amorphous Al2O3 with 7.2 OH per nm², reaction O-H* + HfCl4 → O-HfCl3* + HCl at a full inhibitor layer of (dimethylamino)trimethylsilane (bound by SiMe3(NMe2) + H* → SiC3H9* + C2H7N; 2.7 per nm²), less one molecule per cell,, 1.11 nm² cell
functional: ωB97M-V//r²SCAN+rVV10
remark: not checked against measurements; one patch of a glass that a learned potential made; the slab has a lower form
E_TS relative to the separated reactants: -1.05 eV
ΔE‡ (from the adsorbed state): 0.92 eV
E_TS(inhibited) − E_TS(uninhibited), each at its best site: 0.87 eV
energy of the adsorbed products relative to the separated reactants: -1.16 eV
energy of the separated products relative to the separated reactants: -1.09 eV

Ru/InAs(110) (single adatom, bare surface)
functional: r²SCAN+rVV10
remark: this method missed its lab check on barriers; the adatom is metastable, as it's lower once it enters or rearranges the surface; it may sink or react before it hops; functionals disagree on its spin
activation energy for adatom hopping along the easiest direction: 0.875 eV

the gas-phase reaction BiFCl2 → BiCl2 + F
functional: ωB97M-V//PBE0-D3(BJ)
remark: not checked against measurements
bond dissociation enthalpy (BDE) at 298 K: 398.4 kJ mol⁻¹
free energy change ΔG for the reaction at 298 K, 1 bar: 359 kJ mol⁻¹
free energy change ΔG for the reaction at 500 K, 1 bar: 333 kJ mol⁻¹
free energy change ΔG for the reaction at 700 K, 1 bar: 306 kJ mol⁻¹

the reaction Hhfac* → hfac* + H* on Rh(111), Hhfac: hexafluoroacetylacetone (enol), hfac: hexafluoroacetylacetonate
functional: harmonic transition-state theory on optB88-vdW//rev-vdW-DF2
remark: the same calculation in rev-vdW-DF2 missed its lab check on barriers
log10 k_f(200 °C) in s⁻¹: 5.5
log10 k_f(300 °C) in s⁻¹: 6.9
log10 k_f(400 °C) in s⁻¹: 7.9
lg(k_rev/s⁻¹) at 300 °C, site-normalised, unit coverages: 5.0
base-10 logarithm of the reactive sticking coefficient at 300 °C: 0.0

C (carbon) (space group Fd-3m), copper interstitial at a coherent twin boundary (CTB) lying on (111), charge +1
functional: r2SCAN meta-GGA
remark: not checked against measurements
segregation energy at the lowest-energy site in the fault (negative = bound): -1.151 eV

an isolated pair of neutral Ar and Fe atoms, lowest electronic state found, relative to the separate atoms
functional: scalar-relativistic LDA
remark: not checked against measurements
E_int at R = 1.1 Å: 41.78 eV
E_int at R = 1.2 Å: 27.37 eV
E_int at R = 1.3 Å: 17.63 eV
E_int at R = 1.4 Å: 11.20 eV
E_int at R = 1.5 Å: 7.046 eV
E_int at R = 1.6 Å: 4.400 eV

a shorted capacitor of polar (Pca21) Hf0.5Zr0.5O2 (111) between Ru(0001) electrodes, 6 cation planes thick, ordered alloy, at -1% biaxial strain, hcp Ru strained to fit the film, abrupt single-domain model, polarization counted from cubic fluorite, at the interface that the polarization points toward
functional: r²SCAN+rVV10
remark: not checked against measurements
2D density of Hf(film)···Ru(electrode) close contacts: 13.5 per nm²
shortest Hf(film)–Ru(electrode) distance: 2.99 Å
average Hf(film)–Ru(electrode) bond length: 3.30 Å

threefold-coordinated Ge atom with one dangling bond and three Ge neighbours, near the interface between Al2O3 and Ge(001), 0.5 Å into the Ge from interface 2, the lower (001) face of Ge against Al2O3
functional: HSE06 hybrid DFT
remark: one site in one model; this method failed its lab check on Si and SiC
ε(0/-1) − E_VBM, Ge: 0.07 eV